Mg6Sn5Bi [Immm], (001) surface, 21.7 Å film
functional: GGA-PBEsol
surface energy per unit area: 0.58 J/m^2

Mg3IrZn8 [Cm], neutral Mg vacancy (next to 1 Ir, 3 Mg and 12 Zn), 36-atom cell, from the pure elements
functional: PET-OMat-S (machine-learned potential)
defect formation energy: 0.98 eV

HgZn4SeTe4(010) [Cm], 4.3 Å thick
functional: HISS
IP: 6.19 eV

GeSi7 [P-4m2], neutral vacancy on the Ge sublattice (VGe), supercell size: 64 atoms, chemical potential limit: Ge-rich
functional: optB88-vdW
remark: doubtful: it includes the strain energy of another functional's geometry
defect formation energy: 3.02 eV

intermetallic Mg2Ga(0001) [P63/mmc], 14.4 Å thick
functional: HSE
remark: doubtful: it includes the strain energy of another functional's geometry
surface energy per unit area: 0.59 J/m^2

Ta2VO6 [P42/mnm], Na substituting for V, 1 in 4
functional: PBEsol0
remark: not the ground state
calculated largest energy gap near the Fermi level: 1.157 eV
calculated occupied-unoccupied gap: 0.000 eV
cell spin magnetic moment: 8 Bohr magnetons
maximum local spin moment: 2.271 Bohr magnetons

hafnium platinum silicide HfPtSi [Pnma], substitutional Cu on the Si site (CuSi), on 1 of 8 sublattice sites
functional: r²SCAN
energy of substitution: 1.75 eV

yttrium iodide (YI3), neutral vacancy on the I sublattice (VI) (2-fold site) in a sheet, 32-atom simulation cell
functional: r²SCAN
CBM depth below vacuum: 3.68 eV

lanthanum aluminum silicide La2AlSi [P21/m], (010) surface, 12.2 Å thick
functional: r2SCAN+SOC
remark: doubtful: it includes the strain energy of another functional's geometry
surface energy per unit area: 1.00 J/m^2

sodium lithium rhodium hydride Na2LiRhH6 [Fm-3m]
functional: HSE
V/N: 9.4 Å3/atom

intermetallic Zn7Al(100) [I4/mmm], 7.7 Å thick
functional: r2SCAN+D3(BJ)
electronic DOS in a window of about ±0.2 eV centered on the Fermi energy: 0.359 states/eV per atom

Ba2Cu4GeSb3 [C222], As substituting for Sb (4-fold site), 1 in 9
functional: GGA-PBEsol
electronic DOS in a window of about ±0.4 eV centered on the Fermi energy: 0.345 states/eV per atom

intermetallic ZrRuIn, (010)-oriented slab, t_film ≈ 12 Å, surface ∥ parent {001}_tet, Cd replacing the outermost In
functional: HSE12s
electron work function: 3.49 eV

intermetallic ZrPtZnIn(110) [F-43m], 6.9 Å thick
functional: r²SCAN
electron work function: 4.33 eV

intermetallic CuGaSn [R-3m]
functional: GGA-PBEsol
remark: without LO-TO splitting
ω_max(Γ): 185 cm⁻¹

tin antimonide SnSb11 [P3m1], substitutional Ga on the Sn site (GaSn), on 1 of 4 sublattice sites
functional: GGA-PBEsol
energy of substitution: 0.32 eV